Calculated properties

Formula  Symmetry  Method  Formation energy [eV per atom]  expt.
BiZn2Mn2GaTe4  Pmn21  r2SCAN+rVV10  -0.4  -
Lu2AlCr6N9  R-3  hybrid DFT (HSE06)  -1.0  -
CoGaSb2  Pm  r2SCAN+rVV10  0.0  -
Ta4Co8CuAl3  Pm-3m  DFT (r2SCAN)  -0.4  -
ScRh3O6  R-3  DFT (r2SCAN)  -1.6  -
Ru3Ir  R-3m  DFT (r2SCAN)  0.0  -
gamma′-Fe4N  -  DFT (r2SCAN)  -0.1  formation enthalpy = -11.1 kJ/mol (roaldite, 298.15 K)
LaNbS4  P-1  r2SCAN+rVV10  -1.6  -
CoRuO2(BO3)  Cc  r2SCAN+U  -1.6  -
ZnAuF3  P-1  DFT (r2SCAN)  -1.8  -
Ba2GaSe3  C2/m  DFT (r2SCAN)  -1.8  -
ZrAg3Si  C2/m  DFT (r2SCAN)  -0.4  -
LaW2N3  P4/mmm  DFT (r2SCAN)  -0.9  -
ThZr3Ni2  Fmm2  DFT (r2SCAN)  -0.3  -
CoNi2Ge2  C2/m  DFT (r2SCAN)  -0.2  -
CuSiO  P1  DFT (r2SCAN)  -1.5  -
Fe2GaCrO6  Pna21  r2SCAN+U  -2.0  -
RbNa(NO3)2  Pc  DFT (r2SCAN)  -1.0  -
Sc2GaO4  P21/c  DFT (r2SCAN)  -3.2  -
Pd5Si2F2  I4/mmm  DFT (r2SCAN)  -1.0  -
K7Ti7SbTe13  P1  DFT (r2SCAN)  -1.0  -
Ti2SnO5  P21  r2SCAN+rVV10  -2.9  -
Sr2BiAlO5  Pc  DFT (r2SCAN)  -2.7  -
Ag2GaBO4  P21/c  DFT (r2SCAN)  -1.5  -